Calculated properties

We ran PBEsol on a neutral P-on-Al antisite (site 2 of 3) in Ga3Al3PAs5 [P1] (24-atom cell, from the pure elements) and found that its formation enthalpy is 2.44 eV. We ran HSE06 on a Vac$_\text{Ba}^{×}$ center (site 2 of 2) in Ba$_3$ScBi$_2$O$_9$ [P-3m1, #164] (30-atom cell, from the pure elements) (remark: doubtful: it includes the strain energy of another functional's geometry) and found that its formation enthalpy is 7.19 eV. We ran LDA on a Se$_\text{S}^{×}$ center in Pb$_3$CdSSe$_3$ [P1, #1] (32-atom cell, from the pure elements) (remark: doubtful: it includes the strain energy of another functional's geometry) and found that its formation enthalpy is 0.05 eV. We ran PBEsol on a neutral Al-on-Ti antisite (site 4 of 5) in Ti5Cu3Al2 [P3m1] (40-atom cell, from the pure elements) and found that its formation enthalpy is -0.85 eV. When an O$_\text{i}^{×}$ center in In$_2$Ga$_2$S$_3$Se [R3m, #160] (32-atom cell, from the pure elements) is calculated with HSE06+D3(BJ) (remark: doubtful: it includes the strain energy of another functional's geometry), the formation enthalpy is 0.00 eV. We ran r²SCAN+rVV10 on a Li$_\text{i}^{×}$ center in Li$_3$SbNi$_2$O$_6$ [C2/m, #12] (36-atom cell, from the pure elements) (remark: doubtful: it includes the strain energy of another functional's geometry) and found that its formation enthalpy is 0.91 eV. When a Vac$_\text{Ba}^{×}$ center (next to 3 Ir and 3 Zn) in Ba$_4$IrCuZn$_2$ [P-6m2, #187] (32-atom cell, from the pure elements) is calculated with HSE06 (remark: doubtful: it includes the strain energy of another functional's geometry), the formation enthalpy is 2.13 eV. We ran PBEsol on a neutral Ga-on-Ag antisite in AgZnGaSe3 [Cm] (36-atom cell, from the pure elements) and found that its formation enthalpy is 0.69 eV. When a Vac$_\text{Pd}^{×}$ center in Rh$_2$PdZn$_9$ [P4/mmm, #123] (48-atom cell, from the pure elements) is calculated with r2SCAN, the formation enthalpy is 1.34 eV. We ran MACE-MPA-0 (machine-learned potential) on a Vac$_\text{Hf}^{×}$ center (site 2 of 3) in Hf$_3$ZrC$_2$S$_2$ [P3m1, #156] (32-atom cell, from the pure elements) and found that its formation enthalpy is 3.34 eV. We ran HSE06 on a Mn$_\text{La}^{×}$ center in La$_2$MnRh$_4$Ge$_3$ [P-4m2, #115] (30-atom cell, from the pure elements) (remark: not the ground state; doubtful: it includes the strain energy of another functional's geometry) and found that its formation enthalpy is 2.62 eV. When a Sn$_\text{i}^{×}$ center in Ti$_6$Sn$_2$O [P-3m1, #164] (27-atom cell, from the pure elements) is calculated with r2SCAN, the formation enthalpy is 4.67 eV. When a Vac$_\text{P}^{×}$ center in Ga$_4$N$_3$P [I-42m, #121] (32-atom cell, from the pure elements) is calculated with TM, the formation enthalpy is 2.66 eV. When a Cu$_\text{i}^{×}$ center in K$_2$CdSn [Cmcm, #63] (32-atom cell, from the pure elements) is calculated with HSE06 (remark: doubtful: it includes the strain energy of another functional's geometry), the formation enthalpy is 1.29 eV. When a Sn$_\text{Si}^{×}$ center (site 5 of 12) in Sn$_3$GeSi$_{12}$ [Cm, #8] (32-atom cell, from the pure elements) is calculated with HSE06 (remark: doubtful: it includes the strain energy of another functional's geometry), the formation enthalpy is 0.70 eV. We ran LDA on a Vac$_\text{Tl}^{×}$ center in TlCdZrF$_7$ [Cmcm, #63] (40-atom cell, from the pure elements) (remark: doubtful: it includes the strain energy of another functional's geometry) and found that its formation enthalpy is 3.67 eV.